Calculated properties

ordered LaMg0.5Cd0.5 in P4/mmm, tetragonal | HSE | bulk modulus: 38 GPa
PdZn3N in Pm-3m | SevenNet-l3i5 (machine-learned potential) | bulk modulus: 152 GPa
NaBaAgVSe4 in I-4, tetragonal | SevenNet-0 (machine-learned potential) | bulk modulus: 30 GPa
Pb3Si5 in Cm | GGA-PBEsol | bulk modulus: 54 GPa
Al3Co2 in P-3m1, trigonal | HSE | bulk modulus: 156 GPa
HfRhBi in F-43m | DFT-LDA | bulk modulus: 151 GPa
PtPdAgSb in F-43m, cubic | HSE | bulk modulus: 143 GPa
HgSn3S2Te2 in Cm, monoclinic | PET-OMat-S (machine-learned potential) | bulk modulus: 28 GPa